formula & case & functional & remark & result \\
\hline
Cu$_2$O(100) (5.6 bridging OH/nm², a model of copper's native oxide) after O-H* + MoOCl$_4$ → O-MoOCl$_3$* + HCl, with its product in place & reaction MoOCl3* + H2 → MoHOCl2* + HCl, 10 Pa gas pressure, 1.43 nm² cell & transition-state theory on optB88-vdW//r2SCAN+rVV10 & not checked against measurements; the precursor's own reaction is doubtful & lg(r$_{net}$ / s⁻¹) per site, competing pathways excluded, T = 150 °C -10.0; lg(r$_{net}$ / s⁻¹) per site, competing pathways excluded, T = 250 °C -7.3; lg(r$_{net}$ / s⁻¹) per site, competing pathways excluded, T = 350 °C -5.6; lg(r$_{net}$ / s⁻¹) per site, competing pathways excluded, T = 450 °C -4.5 \\
Si$_{0.5}$Ge$_{0.5}$(100) with OH on each dimer's Si and H on its Ge, on alternate sides of the row & reaction O-H* + RuO4 → O-RuO3(OH)*, 10 Pa gas pressure, 1.22 nm² cell & transition-state theory on HSE06-D3(BJ)//r2SCAN+rVV10 & r2SCAN+rVV10 missed its lab check on sticking probabilities; a lower path may exist; a lower, reacted state exists; an electron probably moves on adsorption; one random arrangement of the alloy; the product can fall back, so it assumes a further step that takes 1 s; with estimated vibrations & lg(r$_{net}$ / s⁻¹) per site, competing pathways excluded, T = 150 °C -7.2; lg(r$_{net}$ / s⁻¹) per site, competing pathways excluded, T = 250 °C -8.4; lg(r$_{net}$ / s⁻¹) per site, competing pathways excluded, T = 350 °C -9.2; lg(r$_{net}$ / s⁻¹) per site, competing pathways excluded, T = 450 °C -9.8 \\
Cu(110) (clean surface) & reaction MoCl5 → MoCl5* (between the inhibitors) at a full inhibitor layer of butanethiol (bound by BuSH → C4H9S* + ½ H2; 5.6 per nm²), less one molecule per cell,, 10 Pa gas pressure, 1.08 nm² cell & transition-state theory on r2SCAN+rVV10 & not checked against measurements; from a constrained structure, not a true saddle; the adsorbed precursor is ionized, so this holds only at about one per cell; the inhibitors move aside, over an unknown barrier; the top may be a constrained point on the way into the layer; with estimated vibrations & lg(r$_{net}$ / s⁻¹) per site, competing pathways excluded, T = 250 °C 4.1; lg(r$_{net}$ / s⁻¹) per site, competing pathways excluded, T = 400 °C 4.1; lg(r$_{net}$ / s⁻¹) per site, competing pathways excluded, T = 550 °C 4.0 \\
bare Ru(0001) & reaction C8H10N* + H2 → PhNMe2 + H* at a full inhibitor layer of N,N-dimethylaniline (bound by PhNMe2 → C8H10N* + ½ H2; 1.9 per nm²), 1.57 nm² cell, gas at 10 Pa & transition-state theory on rev-vdW-DF2//r2SCAN+rVV10 & r2SCAN+rVV10 missed its lab check on layers' densities and losses; a lower path may exist; the loss may only thin the layer; the saddle may be that of another motion & lg(r$_{net}$ / s⁻¹) per site, competing pathways excluded, T = 150 °C -8.9; lg(r$_{net}$ / s⁻¹) per site, competing pathways excluded, T = 250 °C -5.3; lg(r$_{net}$ / s⁻¹) per site, competing pathways excluded, T = 350 °C -2.9; lg(r$_{net}$ / s⁻¹) per site, competing pathways excluded, T = 450 °C -1.3 \\
hydroxylated monoclinic HfO2(-111), with 2.3 terminal OH and 2.3 bridging OH per nm² & reaction O-[C3H9Si]* + Ru(EtCp)2 → O-Ru(EtCp)* + [C3H9Si]EtCp (Ru(EtCp)2 = bis(ethylcyclopentadienyl)ruthenium) at a full inhibitor layer of (dimethylamino)trimethylsilane (bound by SiMe3(NMe2) + H* → SiC3H9* + C2H7N; 3.1 per nm²), less one molecule per cell,, 1.31 nm² cell, gas at 10 Pa & transition-state theory on optB88-vdW//r2SCAN+rVV10 & not checked against measurements; from a constrained structure, not a true saddle; the final products' energy is unknown; the reference layer relaxed to a lower form; with estimated vibrations & lg(r$_{net}$ / s⁻¹) per site, competing pathways excluded, T = 150 °C -43.4; lg(r$_{net}$ / s⁻¹) per site, competing pathways excluded, T = 250 °C -35.3; lg(r$_{net}$ / s⁻¹) per site, competing pathways excluded, T = 350 °C -29.8 \\
pristine TiN(100) & reaction Si2Cl6 → Si(SiCl3)Cl2* + Cl* at a full inhibitor layer of aniline (bound by aniline → C6H6N* + ½ H2; 4.5 per nm²), less one molecule per cell,, 10 Pa gas pressure, 1.78 nm² cell & transition-state theory on rev-vdW-DF2//r2SCAN+rVV10 & not checked against measurements; from a constrained structure, not a true saddle; the product can fall back, so it assumes a further step that takes 1 s; the top may be a constrained point on the way into the layer; with estimated vibrations & lg(r$_{net}$ / s⁻¹) per site, competing pathways excluded, T = 250 °C -4.7; lg(r$_{net}$ / s⁻¹) per site, competing pathways excluded, T = 400 °C -5.7; lg(r$_{net}$ / s⁻¹) per site, competing pathways excluded, T = 550 °C -7.2 \\
bare C54-TiSi2(001) & reaction C3H9Si* → CH3* + C2H6Si* at a full inhibitor layer of (dimethylamino)trimethylsilane (bound by SiMe3(NMe2) → SiC3H9* + C2H6N*; 1.3 per nm²), 1.57 nm² cell & transition-state theory on optB88-vdW//r2SCAN+rVV10 & r2SCAN+rVV10 missed its lab check on layers' densities and losses; faster ways of decomposing weren't searched; the product can fall back, so it assumes a further step that takes 1 s; the products may lie far above their lowest places; the slab has a lower form; with estimated vibrations & lg(r$_{net}$ / s⁻¹) per site, competing pathways excluded, T = 150 °C -5.7; lg(r$_{net}$ / s⁻¹) per site, competing pathways excluded, T = 250 °C -4.6; lg(r$_{net}$ / s⁻¹) per site, competing pathways excluded, T = 350 °C -3.8; lg(r$_{net}$ / s⁻¹) per site, competing pathways excluded, T = 450 °C -3.3 \\
bare cubic TaN(100), distorted & reaction SiMe2(NMe2)2 → C6H17N2Si* + H* (by C-H scission, with the H going to the surface's N; SiMe2(NMe2)2 = bis(dimethylamino)dimethylsilane), 10 Pa gas pressure, 1.54 nm² cell & transition-state theory on rev-vdW-DF2//r2SCAN+rVV10 & this method missed its lab check on sticking probabilities; a structure isn't fully relaxed; its electronic state is in doubt; the ideal slab's distortion is peculiar to this cell; the product can fall back, so it assumes a further step that takes 1 s; with estimated vibrations & lg(r$_{net}$ / s⁻¹) per site, competing pathways excluded, T = 150 °C -2.6; lg(r$_{net}$ / s⁻¹) per site, competing pathways excluded, T = 250 °C -1.9; lg(r$_{net}$ / s⁻¹) per site, competing pathways excluded, T = 350 °C -3.4; lg(r$_{net}$ / s⁻¹) per site, competing pathways excluded, T = 450 °C -5.2 \\
bare W(110) & reaction Ta(NtBu)(NMe2)3 → C10H26N4Ta* + H* (by C-H scission; Ta(NtBu)(NMe2)3 = (tert-butylimido)tris(dimethylamido)tantalum) at a full inhibitor layer of aniline (bound by aniline → C6H6N* + ½ H2; 2.7 per nm²), less one molecule per cell,, 1.48 nm² cell, gas at 10 Pa & transition-state theory on r2SCAN+rVV10 & not checked against measurements; assumes that the H is carried off; its electronic state is in doubt; with estimated vibrations & lg(r$_{net}$ / s⁻¹) per site, competing pathways excluded, T = 150 °C 1.2; lg(r$_{net}$ / s⁻¹) per site, competing pathways excluded, T = 250 °C -0.3; lg(r$_{net}$ / s⁻¹) per site, competing pathways excluded, T = 350 °C -1.3 \\
amorphous WO$_3$ slab with a surface OH density of 4.1 per nm², modeling the native oxide on tungsten & reaction O-[C6H11]* + MoO2Cl2 → O-MoOCl2(O[C6H11])* at a full inhibitor layer of 3-hexyne (bound by hexyne + H* → C6H11*; 2.7 per nm²), less one molecule per cell,, 10 Pa gas pressure, 1.46 nm² cell & transition-state theory on optB88-vdW//r2SCAN+rVV10 & not checked against measurements; one patch of a glass that a learned potential made; the product can fall back, so it assumes a further step that takes 1 s; with estimated vibrations & lg(r$_{net}$ / s⁻¹) per site, competing pathways excluded, T = 250 °C -14.2; lg(r$_{net}$ / s⁻¹) per site, competing pathways excluded, T = 400 °C -11.5; lg(r$_{net}$ / s⁻¹) per site, competing pathways excluded, T = 550 °C -11.6 \\
wurtzite CoO(0001) with 5.7 bridging OH per nm² (a model of cobalt's native oxide), carrying the product of MoO2Cl2 → MoO2Cl* + Cl* & reaction MoO2Cl* + H2 → MoHOCl(OH)*, 10 Pa gas pressure, 1.40 nm² cell & transition-state theory on r2SCAN+rVV10 & not checked against measurements; other bonds change too; the product can fall back, so it assumes a further step that takes 1 s; with estimated vibrations & lg(r$_{net}$ / s⁻¹) per site, competing pathways excluded, T = 150 °C -14.4; lg(r$_{net}$ / s⁻¹) per site, competing pathways excluded, T = 250 °C -13.5; lg(r$_{net}$ / s⁻¹) per site, competing pathways excluded, T = 350 °C -13.2; lg(r$_{net}$ / s⁻¹) per site, competing pathways excluded, T = 450 °C -12.9 \\
Mo(110), with half a layer of O in threefold hollows (2×1) & reaction RuCp2 → C10H9Ru* + H* (by C-H scission, with the H going to the surface's O; RuCp2 = bis(cyclopentadienyl)ruthenium), 1.12 nm² cell, gas at 10 Pa & transition-state theory on rev-vdW-DF2//r2SCAN+rVV10 & this method missed its lab check on sticking probabilities; the product can fall back, so it assumes a further step that takes 1 s; with estimated vibrations & lg(r$_{net}$ / s⁻¹) per site, competing pathways excluded, T = 150 °C -8.5; lg(r$_{net}$ / s⁻¹) per site, competing pathways excluded, T = 250 °C -9.4; lg(r$_{net}$ / s⁻¹) per site, competing pathways excluded, T = 350 °C -10.0; lg(r$_{net}$ / s⁻¹) per site, competing pathways excluded, T = 450 °C -10.4 \\